DFT results

SiC in P6_3mc, Al on C's site at the single Shockley stacking fault (4,2) on (0001), 6H polytype, Zhdanov numbers counted towards the Si face, charge -1 / PBEsol on r²SCAN geometries (remark: not checked against measurements) / dopant segregation energy at the site closest to the fault plane, taken from the side of the polar fault with the lower dopant energy, negative values meaning segregation is favored -0.051 eV
atomic selenium adsorbed on suspended monolayer 2H-WSe2 subjected to 2% equibiaxial tension / r²SCAN+rVV10 (remark: not checked against measurements) / binding energy of the free neutral atom to the sheet (positive if bound) 1.29 eV
CH3N(CH3)CH2C(CH3)O* → CH3CCH2N(CH3)CH3* + O* on Al/Ni-terminated NiAl(110) / rev-vdW-DF2 (remark: not checked against measurements) / ΔrE for separately adsorbed species -0.18 eV
atomic H adsorbed on Rh(111) precovered with 7.0 SiCl per nm², 1.01 nm² cell / rev-vdW-DF2 / minimum adsorbate–surface H–Rh distance 1.82 angstrom
MeOH adsorbed on bare Ni(111), coverage 1.20 per nm², intact / rev-vdW-DF2 / shortest O-Ni bond length between adsorbate and surface 2.10 angstrom
gas-phase electron-impact dissociative ionization e + SnF(OH)2 → SnF(OH)⁺ + OH + 2e / r²SCAN-D4//ωB97X-D3(BJ) (remark: not checked against measurements) / thermochemical reaction threshold ΔE(0 K) 11.82 eV
the gas-phase reaction Pb(OEt)4 → Pb(OH)(OEt)3 + C2H4 / r²SCAN-D4//PBE0-D3(BJ) (remark: not checked against measurements) / 298 K reaction enthalpy 68.0 kJ mol⁻¹
peroxo species hosting self-trapped holes (charge state +2) in amorphous In-Ga-Zn-O (cation composition 3:1:1), Fermi level at the conduction band minimum, against the perfect film / DFT-HSE06 (remark: a learned potential made the glass; not checked against measurements, and a related check on crystals missed) / standard deviation over sites at the top of the valence band of the formation energy (charge +2) 0.32 eV
reaction TiI* + H* → Ti* + HI* on Si-terminated TiSi(210) (axes b < c < a) / RPBE//rev-vdW-DF2 (remark: this method puts whole depositions too far uphill) / ΔrE for separately adsorbed species 2.10 eV
α-cristobalite SiO2(101) with 4.9 Si-H per nm², reaction Si-H* + SiMe3(NMe2) → Si-NMe2* + SiHMe3 (SiMe3(NMe2) = (dimethylamino)trimethylsilane), 1.63 nm² cell, gas at 10 Pa / transition-state theory on ωB97M-V//r²SCAN+rVV10 (remark: r2SCAN+rVV10 missed its lab check on sticking probabilities) / Arrhenius activation energy Ea with the adsorbed state as initial state, T = 250 °C 1.51 eV / log10[k(250 °C)/s⁻¹] for the adsorbed precursor state reacting -4.5 / log10(k_rev/s⁻¹) at 250 °C -7.2 / log10 of the reaction probability per surface collision at 250 °C -17.8
single gas-phase pair of neutral Ar and As atoms, lowest electronic state found, relative to the separate atoms / scalar-relativistic ωB97M-V (remark: not checked against measurements) / E_int at R = 1.1 Å 73.61 eV / E_int at R = 1.2 Å 49.18 eV / E_int at R = 1.3 Å 32.86 eV / E_int at R = 1.4 Å 22.08 eV / E_int at R = 1.5 Å 15.00 eV / E_int at R = 1.6 Å 10.34 eV
perovskite-structured SrHfO3, (001) film at -2% biaxial strain, space group P21/m, pseudocubic axes a ≤ b / DFT-PBEsol (remark: the same calculation in r2SCAN+rVV10 missed its lab check; r2SCAN+rVV10 missed a lab check of how strain shifts anatase's soft mode) / soft-mode frequency (E ∥ a) 133 cm⁻¹ / soft TO mode frequency for E ∥ b 135 cm⁻¹ / c-axis soft-mode frequency 171 cm⁻¹ / Δε_soft/ε_ion along a 0.20 / soft-mode fraction of the ionic dielectric constant along b 0.18 / soft-mode dielectric strength normalised to the sum over all polar phonons (E ∥ c) 0.34
gas-phase reaction [GaCl2(OH)]2 → 2 GaCl2(OH) / CCSD(T)//PBE0-D3(BJ) (remark: not checked against measurements) / heat of dissociation at 298 K 203.8 kJ mol⁻¹
heavily In-doped ZnO (P6₃mc) at a doping level of 5.9×10²⁰ cm⁻³ (1.39% of Zn replaced), periodic array of neutral dopants, at the undoped r2SCAN lattice, no spin-orbit coupling / TASK on r²SCAN geometries (remark: not checked against measurements) / height of the Fermi level above the conduction band bottom in the undoped crystal with the same free-electron density and a uniform neutralising background 0.793 eV
gaseous MoO(NMe2)2⁺, doublet, cation of: bis(dimethylamido)oxomolybdenum / ωB97X-D3(BJ) / Hirshfeld charge on Mo 0.89 e / Hirshfeld charge on O -0.28 e / net charge on each dimethylamido ligand from Hirshfeld population analysis 0.20 e / Hirshfeld spin population ρ_spin(Mo) 1.03 / Hirshfeld spin population ρ_spin(O) 0.00 / integrated Hirshfeld spin density on each dimethylamido ligand -0.01
O-deficient site (V_O) with added H close to the a-HfO2/a-SiO2 interface, 1.2 Å into the amorphous HfO2 from interface 1 / DFT-HSE06 (remark: one site in one model; includes a wider rearrangement of the stack; its rebonding leaves an atom further out short of a bond; its depth differs with its charge; this method missed its lab check) / defect level (+1/-1) above EV of a-HfO2 4.55 eV
model Ru native oxide: disordered RuO2 overlayer on Ru(0001), 3.8 OH per nm², reaction O-H* + Ru(EtCp)2 → O-Ru(EtCp)* + EtCpH (Ru(EtCp)2 = bis(ethylcyclopentadienyl)ruthenium) at a full inhibitor layer of (dimethylamino)trimethylsilane (bound by SiMe3(NMe2) + H* → SiC3H9* + C2H7N; 2.5 per nm²), less one molecule per cell,, 1.57 nm² cell / r²SCAN+rVV10 (remark: an unconfirmed saddle; its electronic state is in doubt; one patch of a glass that a learned potential made) / QTAIM charge of the reacting O atom at the transition state -0.95 e / QTAIM charge of the reacting H atom at the transition state 0.38 e / QTAIM charge of the reacting Ru atom at the transition state 0.92 e / QTAIM charge of the reacting C atom at the transition state -0.14 e
ion-pair production in the gas phase (e + Mo(CO)2(PF3) → Mo(CO)2⁺ + PF3⁻ + e) / ωB97M-V//ωB97X-D3(BJ) (remark: not checked against measurements; far from the other functionals) / thermochemical reaction threshold ΔE(0 K) 9.30 eV
free-standing α-Al2O3(10-10) thin film (corundum, R-3c, 12 cation layers), indexed on a 4.8 × 4.8 × 13.0 Å cell, with 2 NH3 taken up on each face per 62 Å² cell / LDA on r²SCAN+rVV10 geometries (remark: not checked against measurements) / γ_surf (mean of both faces, relative to the crystal and free NH3 at 0 K) 1.39 J m⁻² / total energy referenced to the bulk alpha phase (corundum structure, R-3c) and isolated NH3 molecules (T = 0 K) 222.3 meV per cation / E_ads per NH3 on the clean slab (negative if exothermic) -2.324 eV
amorphous In-Zn mixed oxide with a molar In-to-Zn ratio of 1:3, O atom (bonded to 1 In and 3 Zn; 3.13 Å from the defect) at an O vacancy holding one H (charge +1; as H on metal; the missing O was bonded to 1 In and 3 Zn; nearest metals Zn at 1.9 Å, Zn at 2.0 Å, In at 2.3 Å, Zn at 2.4 Å and Zn at 3.1 Å) / HSE06 on r²SCAN geometries (remark: such values missed their lab check; a learned potential made the glass) / ¹⁷O quadrupole coupling constant (C_Q) -1.23 MHz
an isolated pair of neutral Cr and Lu atoms, lowest electronic state found, head-on collision, by centre-of-mass energy / scalar-relativistic CCSD(T) (remark: not checked against measurements) / closest-approach distance at 30 eV 1.283 angstrom / closest-approach distance at 100 eV 1.037 angstrom / closest-approach distance at 300 eV 0.830 angstrom / closest-approach distance at 1000 eV 0.620 angstrom / closest-approach distance at 3000 eV 0.4474 angstrom
ion-pair production in the gas phase (e + SiH(SiH3)2 → Si(SiH3)2⁺ + H⁻ + e) / r²SCAN-D4//ωB97X-D3(BJ) (remark: not checked against measurements) / thermochemical reaction threshold ΔE(0 K) 10.30 eV
Zr-for-W substitution in amorphous WN, mean over sites / RPBE on r²SCAN geometries (remark: not checked against measurements; a learned potential made the glass; sites were chosen for an easy hop of the host's atom) / defect-pair binding energy with a neighbouring V_W (positive: attractive, negative: repulsive) -0.16 eV / jump barrier into an adjacent tungsten vacancy 0.63 eV / vacancy-assisted diffusion activation energy measured from the W self-diffusion value (difference of migration barriers, less the binding to the vacancy) -0.38 eV
gas-phase dissociative electron attachment e⁻ + ZnEt(nBu) → Zn(nBu) + C2H5⁻ / r²SCAN-D4//ωB97X-D3(BJ) (remark: not checked against measurements) / thermochemical reaction threshold ΔE(0 K) 3.04 eV
ScFeB4 in Pbam, r2SCAN structure, axes c < a < b / DFT-r2SCAN / Sharvin conductance per unit area through the (001) plane 0.286 ×10¹⁵ S/m² / Sharvin conductance per unit area through the (100) plane 0.307 ×10¹⁵ S/m² / Sharvin conductance per unit area through the (010) plane 0.328 ×10¹⁵ S/m² / Sharvin conductance per unit area through the (110) plane 0.311 ×10¹⁵ S/m² / Sharvin conductance per unit area through the (101) plane 0.297 ×10¹⁵ S/m² / Sharvin conductance per unit area through the (011) plane 0.290 ×10¹⁵ S/m²
gaseous AsH(OMe)⁺, singlet, cation of: hydrido(methoxo)arsenic / ωB97X-D3(BJ) / zero-point vibrational energy (ZPVE) 1.365 eV / harmonic wavenumber of the lowest-frequency vibration 142 cm⁻¹ / largest harmonic wavenumber 3210 cm⁻¹
amorphous In-Ga mixed oxide with a molar In-to-Ga ratio of 2:1, In atom (bonded to 6 O; 3.26 Å from the defect) at interstitial H (charge -1; as a hydroxyl; nearest metals In at 2.5 Å, Ga at 2.5 Å, In at 2.6 Å, In at 2.6 Å and In at 2.9 Å) / DFT-r2SCAN (remark: such values missed their lab check, which had only other elements; a learned potential made the glass; it may ionize in a larger cell; metals trap two of the electrons, and in HSE06 such forms are almost never as stable as charge +1; includes a lasting rearrangement of the glass) / ¹¹⁵In NMR quadrupolar coupling parameter C_Q 253 MHz / quadrupole asymmetry parameter η 0.38
BaSn in Cmcm, r2SCAN structure, axes c < a < b / DFT-HSE06 / average Fermi velocity 5.18 ×10⁵ m/s
CF3COOH on clean Mo(110), coverage 0.89 per nm², intact / r²SCAN+rVV10 (remark: this method missed its lab check) / energy of adsorption, negative when adsorption is favorable -2.39 eV
formation of CH2OH* and H* from CH3OH* on the Ru(0001) slab with EtCp preadsorbed at a surface density of 1.3 nm⁻², 1.59 nm² cell / r²SCAN+rVV10//rev-vdW-DF2 (remark: the same calculation in rev-vdW-DF2 missed its lab check on clean surfaces' barriers; the clean surface's cell may differ in width) / ΔETS relative to the clean surface (gas-phase reference for both) 0.21 eV
single gas-phase pair of neutral Mo and Ir atoms, lowest electronic state found, head-on collision, by centre-of-mass energy / scalar-relativistic CCSD(T) (remark: not checked against measurements; lacks spin-orbit coupling, which matters here) / closest-approach distance at 1 eV 1.701 angstrom / closest-approach distance at 3 eV 1.653 angstrom / closest-approach distance at 10 eV 1.543 angstrom / closest-approach distance at 30 eV 1.385 angstrom / closest-approach distance at 100 eV 1.167 angstrom
Si vacancy near the interface of HfO2/SiO2 on Si0.75Ge0.25(001) strained to Si, 1.7 Å into the Si0.75Ge0.25 from interface 1, the upper (001) face of Si0.75Ge0.25 against SiO2, at a site bonded to 1 Ge + 3 Si / DFT-r2SCAN (remark: one site in one model; a metastable level in HSE06; a nearby site is lower; a lower state of another sort isn't counted; includes a wider rearrangement of the stack; the same calculation in HSE06 missed its lab check) / 0/-1 trap level above the Si0.75Ge0.25 valence band edge 0.14 eV